DFT results

[LDA] CaAg2Se2 (space group P-3m1) (remark: without LO-TO splitting): highest zone-center phonon = 196 cm⁻¹
[PBEsol] Cd2HgSeTe2 (space group Imm2): lowest optical phonon at the zone centre (negative if imaginary) = 23.37 cm⁻¹
[MACE-MPA-0 (machine-learned potential)] NaBiHf2O6 (space group Imm2), +2% uniaxial strain along [001], other dimensions held: energy relative to the unstrained cell = 3.438 meV/atom, uniaxial stress, positive in tension = 3.923 GPa
[PBEsol] TiAu3 (space group Pm-3m): formation energy = -0.13 eV per atom
[SevenNet-l3i5 (machine-learned potential)] Rb2NaInBr4 (space group P2/m): shear modulus (Hill average) = 5.81 GPa, Young's modulus (Hill average) = 15.43 GPa, Poisson's ratio (Hill average) = 0.328, longitudinal speed of sound in a polycrystal = 2.577 km/s, transverse speed of sound in a polycrystal = 1.304 km/s, elastic Debye temperature = 129.3 K
[rMS-RPBEl] Ti2NbAlC2 (space group P3m1): density of states within about 0.4 eV of the Fermi level = 0.316 states/eV per atom
[vdW-DF2] Ge5Si3 (space group Pm), under biaxial strain of +2.4% in the (001) plane (remark: doubtful: the gap is so narrow that the bands may be crossed or inverted): calculated band gap = 0.08 eV
[HSE06] PdCuSc2 (space group Fm-3m): density of states within about 0.2 eV of the Fermi level = 0.545 states/eV per atom, mean Fermi velocity = 6.707 10⁵ m/s